r2SCAN+rVV10 predicts that La5GeS5 (C2/m) has a reflectance dip wavelength of 540 nm and a dip reflectivity R_dip of 19 %. DFT-r2SCAN gives MgPd4Sb2 (P4/mmm) a reflectance dip wavelength of 510 nm and a dip reflectivity R_dip of 23 %.